First-principles data

* scandium digermanide (ScGe2) (space group Cmcm), (001) face, 3.8 Å thin film: r2SCAN mean distance to the nearest neighbour 2.626 Å, distance between the film's outermost nuclei 2.144 Å, shortest distance between two atoms 2.501 Å
* SrAg2Te2(10-11) slab (space group P-3m1), 7.1 Å thin film: HSE06 mean distance to the nearest neighbour 2.885 Å, distance between the film's outermost nuclei 4.425 Å, shortest distance between two atoms 2.769 Å
* Ti2Au (space group I4/mmm), (001) surface, 16.7 Å film: r2SCAN mean distance to the nearest neighbour 2.821 Å, distance between the film's outermost nuclei 14.87 Å, shortest distance between two atoms 2.809 Å
* double perovskite La2NiPtO6(010) slab, 11.3 Å thin film: r2SCAN mean distance to the nearest neighbour 2.062 Å, distance between the film's outermost nuclei 10.55 Å, shortest distance between two atoms 1.913 Å
* ZrReS4 (space group C2/m), sheet, 1L: r2SCAN+rVV10 mean distance to the nearest neighbour 2.423 Å, height between the outermost atoms 3.250 Å, lattice constant a 6.748 Å, lattice constant b 11.88 Å
* TaPd3(001) slab (space group Pmmn), 14.5 Å thin film: r2SCAN mean distance to the nearest neighbour 2.704 Å, distance between the film's outermost nuclei 12.86 Å, shortest distance between two atoms 2.665 Å
* Ce2N2Se (space group P-3m1), (11-20) surface, 7.8 Å film: HSE06 mean distance to the nearest neighbour 2.322 Å, distance between the film's outermost nuclei 6.148 Å, shortest distance between two atoms 2.124 Å
* Cd2ZnSSe2 (space group Cmc21), (110) surface, 6.2 Å film: HSE06 mean distance to the nearest neighbour 2.422 Å, distance between the film's outermost nuclei 5.865 Å, shortest distance between two atoms 2.324 Å
* LaCuIn2(100) slab (space group Cmcm), 9.0 Å thin film: r2SCAN mean distance to the nearest neighbour 2.824 Å, distance between the film's outermost nuclei 7.171 Å, shortest distance between two atoms 2.724 Å
* Ag2CuSbTe4(100) slab (space group I-42m), 12.4 Å thin film: r2SCAN mean distance to the nearest neighbour 2.658 Å, distance between the film's outermost nuclei 12.44 Å, shortest distance between two atoms 2.562 Å
* Pu2TaRh9(0001) slab (space group P-3m1), 13.6 Å thin film: r2SCAN mean distance to the nearest neighbour 2.715 Å, distance between the film's outermost nuclei 11.62 Å, shortest distance between two atoms 2.657 Å
* SrNi2Ga2(001) slab (space group Fddd), 9.4 Å thin film: r2SCAN mean distance to the nearest neighbour 2.474 Å, distance between the film's outermost nuclei 8.319 Å, shortest distance between two atoms 2.289 Å
* SnAu, (110) film, ≈15 Å thick, Sn → In substitution at the outermost Sn sites: PBEsol mean distance to the nearest neighbour 2.969 Å, height between the outermost atoms 12.44 Å, distance from a replaced site to the nearest atom of the rest of the film 3.023 Å
* SrAu5Zn, (100) film, ≈11 Å thick, Au → Pd substitution at the outermost Au sites: PBEsol mean distance to the nearest neighbour 2.713 Å, height between the outermost atoms 9.396 Å, distance from a replaced site to the nearest atom of the rest of the film 2.597 Å
* Sc4PtNi2Au (space group R-3m), (10-10) surface, 3.9 Å film: r2SCAN mean distance to the nearest neighbour 2.548 Å, distance between the film's outermost nuclei 2.808 Å, shortest distance between two atoms 2.325 Å
* TiNb4C4(001) slab (space group I4/m), 6.7 Å thin film: r2SCAN mean distance to the nearest neighbour 2.124 Å, distance between the film's outermost nuclei 4.638 Å, shortest distance between two atoms 2.100 Å
* ordered Ga0.5Al0.5Bi(11-20) slab (space group R3m), 9.0 Å thin film: r2SCAN mean distance to the nearest neighbour 2.741 Å, distance between the film's outermost nuclei 7.400 Å, shortest distance between two atoms 2.725 Å
* Pt4In(100) slab (space group I4/m), 12.5 Å thin film: r2SCAN mean distance to the nearest neighbour 2.713 Å, distance between the film's outermost nuclei 11.37 Å, shortest distance between two atoms 2.641 Å
* SrAu2Ga (space group P63/mmc), (11-20) surface, 11.3 Å film: r2SCAN mean distance to the nearest neighbour 2.782 Å, distance between the film's outermost nuclei 9.000 Å, shortest distance between two atoms 2.611 Å
* Li2TlAsI6, (11-20) film, about 11 Å thick (on the ordered crystal's own axes), with Br for the outermost I: PBEsol mean distance to the nearest neighbour 2.759 Å, height between the outermost atoms 9.593 Å, distance from a replaced site to the nearest atom of the rest of the film 2.507 Å
* Cu2InSe2S(010) slab (space group Cc), 5.9 Å thin film: r2SCAN mean distance to the nearest neighbour 2.306 Å, distance between the film's outermost nuclei 4.371 Å, shortest distance between two atoms 2.222 Å
* AuCuIn, (001) film, about 14 Å thick (on the ordered crystal's own axes), with Sn for the outermost In: PBEsol mean distance to the nearest neighbour 2.693 Å, height between the outermost atoms 11.17 Å, distance from a replaced site to the nearest atom of the rest of the film 2.811 Å
* ordered Mg0.2Zn0.8S0.6Te0.4(11-20) slab (space group R3m), 4.0 Å thin film: HSE06 mean distance to the nearest neighbour 2.370 Å, distance between the film's outermost nuclei 3.059 Å, shortest distance between two atoms 2.249 Å
* Y4TaN5(110) slab (space group I4), 15.8 Å thin film: r2SCAN mean distance to the nearest neighbour 2.216 Å, distance between the film's outermost nuclei 14.71 Å, shortest distance between two atoms 1.986 Å